Computed values

initially clean Cu(111) surface with F at a coverage of 4.6 × 10¹⁴ cm⁻², recoil ejection of CuF from the surface, kick along the outward normal to the group CuF as a whole with ligands that it shared with its neighbours, which has 9 Cu-Cu and 2 F-Cu bonds to the surface and whose Cu lies 1.45 Å below the highest atom, 0.66 nm² cell at 0 K, one trajectory after a recoil of 5.387 eV | r2SCAN molecular dynamics (remark: may be off, as the trajectory didn't conserve energy well) | upward displacement of the CuF after 15.4 fs: 0.530 angstrom | upward displacement of the CuF after 30.9 fs: 1.02 angstrom | upward displacement of the CuF after 50.48 fs: 1.58 angstrom | upward displacement of the CuF after 70.04 fs: 2.06 angstrom | upward displacement of the CuF after 92.92 fs: 2.52 angstrom | upward displacement of the CuF after 122.34 fs: 3.03 angstrom